DFT results

Formula & Symmetry & Case & Functional & Remark & Result \\
\hline
intermetallic Y₂Ni₂Ga & Immm & (100) facet, d_slab = 8.3 Å & vdW-DF-cx & doubtful: it includes the strain energy of another functional's geometry & γ_surf 1.79 J/m² \\
intermetallic NbPt₂ & Immm & Ni_Pt defect, on 1 of 18 sublattice sites & r2SCAN & - & substitution energy 0.82 eV \\
intermetallic TaTi₃Cu₆Ga₂ & Cm & - & PBEsol & doubtful: it relaxed to a cell whose proportions differ from the given one's by over 8% & net magnetization 0.16 μ_B/atom \\
cerium titanium oxide CeTi₂O₆ & P-31m & (11-20) facet, d_slab = 7.6 Å & PBEsol & - & γ_surf 1.08 J/m² \\